DFT results

When orthorhombic CuPdF4 (Pnc2) is calculated with r2SCAN+U, the principal component of the electric field gradient at the copper site is 30.6 ×10²¹ V/m², the electric field gradient asymmetry η at the copper nucleus is 0.12, the abs(C_Q) for Cu is 163 MHz and the highest Cu NQR frequency is 81.7 MHz.